Simulation summary

Within DFT-PBEsol, fcc Cu Σ3(112)[1-10] symmetrical tilt grain boundary with Re solute (1 solute atom per 0.63 nm²) (remark: the same calculation in r2SCAN missed its lab check) is found to have a ΔE_seg for the most stable segregation site, bulk Cu substitutional reference (negative = attractive) of -0.16 eV.